Calculated properties

Task: estimate the r²SCAN+rVV10 result for an Ag (111) coating on wurtzite-type BeO (10−10) (remark: this method failed a lab check: a work of adhesion's change between two substrates).
Answer: work of separation 0.57 J/m², work of adhesion (at most twice the metal's surface energy) 0.57 J/m² and contact angle 123 degrees

Q: What does r²SCAN+rVV10 give for a Ni (001) coating on Ga<sub>2</sub>O<sub>3</sub> (0001) (corundum type)?
A: The spacing is 1.73 Å.

Q: What does a dielectric-dependent hybrid + SOC give for the La<sub>0.5</sub>Y<sub>0.5</sub>Ga<sub>0.25</sub>Sc<sub>0.75</sub>O<sub>3</sub>–LaScO<sub>3</sub> heterointerface, coherently strained to (001)-oriented La<sub>0.5</sub>Y<sub>0.5</sub>Ga<sub>0.25</sub>Sc<sub>0.75</sub>O<sub>3</sub> (remark: this method failed a lab check: barrier for electrons)?
A: The electron barrier from the first layer into the second is -0.248 eV.

Task: estimate the r²SCAN+rVV10 result for Immm CsS(011) on I-42d CuAlS2(101).
Answer: work of separation 0.77 J/m², shortest distance across 2.36 Å and interface dipole -3.89 eV

Q: What does r²SCAN+rVV10 give for a cubic CdSe (110)/InP (110) stack?
A: The work of separation is 1.30 J/m², the shortest distance across is 2.51 Å and the interface dipole is 0.08 eV.

Task: estimate the r²SCAN+rVV10 result for a CuAu (101) coating on MnP-type NiSi (011).
Answer: work of separation 2.60 J/m², work of adhesion (at most twice the metal's surface energy) 2.60 J/m², contact angle 32 degrees and spacing 1.69 Å

Q: What does r²SCAN+rVV10 give for P6/mmm Li3N(10-10) on R-3m RbLuS2(10-14)?
A: The work of separation is 0.71 J/m², the shortest distance across is 2.18 Å and the interface dipole is -0.80 eV.

Task: estimate the r²SCAN+rVV10 result for a rhombohedral LaAlO<sub>3</sub> (10-14) (distorted by relaxation)/body-centered cubic W (110) stack (remark: this method missed its lab check).
Answer: electronic permittivity of the film along the normal 4.41

Q: What does r²SCAN+rVV10 give for a MgO (100)/hexagonal Co (0001) stack (remark: this method missed its lab check)?
A: The electronic permittivity of the film along the normal is 3.02.

Q: What does r²SCAN+rVV10 with HSE06 band edges give for a GaSb (110)/SrGd<sub>2</sub>O<sub>4</sub> (001) stack (remark: 4f levels left out)?
A: The valence offset (film less substrate) is 2.95 eV and the conduction offset (film less substrate) is -1.53 eV.

Q: What does a dielectric-dependent hybrid + SOC give for the PbTiO<sub>3</sub>–NaNb<sub>0.25</sub>Ta<sub>0.75</sub>O<sub>3</sub> heterointerface, coherently strained to (001)-oriented PbTiO<sub>3</sub> (remark: this method failed a lab check: barrier for electrons)?
A: The electron barrier from the first layer into the second is 0.178 eV.

Task: estimate the r²SCAN+rVV10 result for P63/mmc Nd(0001) on Pa-3 PdSb2(110).
Answer: work of separation 3.03 J/m², shortest distance across 2.96 Å and contact potential -1.33 eV